Computed values

Task: estimate the transition-state theory on r2SCAN+rVV10 result for the reaction C4H10O3P* + H2O → BuPO3H2 + OH* at a full inhibitor layer of butylphosphonic acid (bound by BuPO3H2 + OH* → PC4H10O3* + H2O; 3.4 per nm²) on amorphous SiO₂ with 4.1 OH/nm² (1.45 nm² slab cell, gas phase at 10 Pa) (remark: this method missed its lab check on layers' densities and losses; one patch of a glass that a learned potential made; the slab has a lower form).
Answer: Ea,des of the gaseous product at 250 °C (Arrhenius) 1.06 eV, base-10 logarithm of the Arrhenius A factor for release of the gaseous product from the surface, in s⁻¹, at 250 °C 19.7 and lg(k_des/s⁻¹) for gaseous product desorption, T = 250 °C 9.5

Task: estimate the transition-state theory on ωB97M-V//r2SCAN+rVV10 result for the reaction N-H* + HfCp2Me2 → N-Hf(C5H5)2Me* + CH4 (HfCp2Me2 = bis(cyclopentadienyl)dimethylhafnium) on amorphous Si₃N₄ with 4.3×10¹⁴ cm⁻² NH₂ and 4.3×10¹⁴ cm⁻² NH (1.16 nm² slab cell, gas phase at 10 Pa) (remark: not checked against measurements; its edge-sharing tetrahedra may be unusually reactive; one patch of a glass that a learned potential made; the slab has a lower form).
Answer: Ea,des of the gaseous product at 250 °C (Arrhenius) 0.11 eV and lg(k_des/s⁻¹) for gaseous product desorption, T = 250 °C 12.5

Q: What does transition-state theory on rev-vdW-DF2//r2SCAN+rVV10 give for the reaction OH* + triazole → C2H2N3* + H2O (triazole = 1,2,4-triazole) on amorphous Al₂O₃ with 7.2 OH/nm² (1.11 nm² slab cell, gas phase at 10 Pa) (remark: not checked against measurements; one patch of a glass that a learned potential made; other bonds change too; the slab has a lower form)?
A: The Ea,des of the gaseous product at 250 °C (Arrhenius) is 0.57 eV and the lg(k_des/s⁻¹) for gaseous product desorption, T = 250 °C is 11.3.

Task: estimate the transition-state theory on HSE06-D3(BJ)//r2SCAN+rVV10 result for the reaction O-H* + Ru(EtCp)2 → O-Ru(EtCp)* + EtCpH (Ru(EtCp)2 = bis(ethylcyclopentadienyl)ruthenium) at a full inhibitor layer of acetic acid (bound by AcOH + OH* → C2H3O2* + H2O; 6.7 per nm²), less one molecule per cell, on amorphous HfO2 with 6.7 OH per nm² (1.19 nm² cell, gas at 10 Pa) (remark: not checked against measurements; a surface atom is drawn up, over an unknown barrier; one patch of a glass that a learned potential made; other bonds change too; with estimated vibrations).
Answer: Ea,des of the gaseous product at 250 °C (Arrhenius) 0.87 eV and lg(k_des/s⁻¹) for gaseous product desorption, T = 250 °C 10.3